Computed values

r2SCAN meta-GGA gives the (11-20) surface plane of trigonal Al2Ni3PdHf2 in P3m1 (8.2 Å thick film) a density of states within about 0.2 eV of the Fermi level of 0.601 states/eV per atom. DFT (PBEsol) gives the (110) surface of BaY2Ag3 in P4/mmm (10.5 Å film) a density of states within about 0.2 eV of the Fermi level of 0.853 states/eV per atom. BLYP predicts that trigonal WNb2ZrN4 in P3m1 has a density of states within about 0.2 eV of the Fermi level of 0.409 states/eV per atom. r2SCAN+rVV10+SOC gives monoclinic Mo2SeTe3 in Pm a density of states within about 0.2 eV of the Fermi level of 0.246 states/eV per atom.